Computed values

clean ruthenium (0001) surface, benzaldehyde adsorbed, 1.01 nm² supercell, gas pressure 10 Pa by transition-state theory on rev-vdW-DF2//r2SCAN+rVV10 (remark: this method missed its lab check on desorption) => log10 of the equilibrium fractional coverage by the intact molecule at 250 °C, ignoring reactions 0.0
clean tungsten (110) surface, bis(cyclopentadienyl)dimethylhafnium adsorbed on a full inhibitor layer of 3-hexyne (bound by hexyne → C6H9* + ½ H2; 3.4 per nm²), 1.48 nm² supercell, gas pressure 10 Pa by transition-state theory on rev-vdW-DF2//r2SCAN+rVV10 (remark: not checked against measurements; with estimated vibrations) => log10 of the equilibrium fractional coverage by the intact molecule at 250 °C, ignoring reactions -9.8
amorphous TiO2 with 4.1 OH/nm², bis(cyclopentadienyl)ruthenium adsorbed, 1.46 nm² supercell, gas pressure 10 Pa by transition-state theory on optB88-vdW//r2SCAN+rVV10 (remark: not checked against measurements; one patch of a glass that a learned potential made) => log10 of the equilibrium fractional coverage by the intact molecule at 250 °C, ignoring reactions -1.9
amorphous SiO2 with 4.1 OH/nm², aniline adsorbed, 1.45 nm² supercell, gas pressure 10 Pa by transition-state theory on HSE06-D3(BJ)//r2SCAN+rVV10 (remark: not checked against measurements; one patch of a glass that a learned potential made; the slab has a lower form) => log10 of the equilibrium fractional coverage by the intact molecule at 250 °C, ignoring reactions -2.8
amorphous HfO2 with 6.7 OH/nm², tetrakis(dimethylamido)hafnium adsorbed on a full inhibitor layer of 3-hexyne (bound by hexyne + H* → C6H11*; 2.5 per nm²), less one molecule per cell,, 1.19 nm² supercell, gas pressure 10 Pa by transition-state theory on ωB97M-V//r2SCAN+rVV10 (remark: not checked against measurements; one patch of a glass that a learned potential made; with estimated vibrations) => log10 of the equilibrium fractional coverage by the intact molecule at 250 °C, ignoring reactions -4.7
bare noncrystalline Al2O3, tetrakis(dimethylamido)hafnium adsorbed on a full inhibitor layer of (dimethylamino)trimethylsilane (bound by SiMe3(NMe2) → SiC4H12N* + CH3*; 0.9 per nm²), 1.11 nm² supercell, gas pressure 10 Pa by transition-state theory on rev-vdW-DF2//r2SCAN+rVV10 (remark: not checked against measurements; one patch of a glass that a learned potential made; with estimated vibrations) => log10 of the equilibrium fractional coverage by the intact molecule at 250 °C, ignoring reactions -6.8
amorphous Si3N4, surface groups: 4.3 NH2/nm² + 4.3 NH/nm², bis(ethylcyclopentadienyl)ruthenium adsorbed on a full inhibitor layer of benzotriazole (bound by benzotriazole + NH2* → C6H4N3* + NH3; 3.4 per nm²), less one molecule per cell,, 1.16 nm² supercell, gas pressure 10 Pa by transition-state theory on HSE06-D3(BJ)//r2SCAN+rVV10 (remark: not checked against measurements; one patch of a glass that a learned potential made; the slab has a lower form; with estimated vibrations) => log10 of the equilibrium fractional coverage by the intact molecule at 250 °C, ignoring reactions -4.4
clean TiN(100), HfI4 adsorbed, 1.16 nm² supercell, gas pressure 10 Pa by transition-state theory on r2SCAN+rVV10 (remark: not checked against measurements) => log10 of the equilibrium fractional coverage by the intact molecule at 250 °C, ignoring reactions 0.0
clean copper (111) surface, (cyclopentadienyl)tris(dimethylamido)hafnium adsorbed on a full inhibitor layer of butylamine (bound by BuNH2 → C4H10N* + ½ H2; 6.1 per nm²), 1.48 nm² supercell, gas pressure 10 Pa by transition-state theory on r2SCAN+rVV10 (remark: not checked against measurements; with estimated vibrations) => log10 of the equilibrium fractional coverage by the intact molecule at 250 °C, ignoring reactions -11.5
clean molybdenum (110) surface, MoCl5 adsorbed on a full inhibitor layer of hexanethiol (bound by HexSH → C6H13* + S* + ½ H2; 2.6 per nm²), 1.54 nm² supercell, gas pressure 10 Pa by transition-state theory on optB88-vdW//r2SCAN+rVV10 (remark: not checked against measurements; the adsorbed precursor is ionized, so this holds only at about one per cell; with estimated vibrations) => log10 of the equilibrium fractional coverage by the intact molecule at 400 °C, ignoring reactions -0.2
amorphous MoO3 with 4.1 OH per nm² (a model of molybdenum's native oxide), butanal adsorbed, 1.46 nm² cell, gas at 10 Pa by transition-state theory on r2SCAN+rVV10 (remark: not checked against measurements; one patch of a glass that a learned potential made) => log10 of the equilibrium fractional coverage by the intact molecule at 250 °C, ignoring reactions -4.0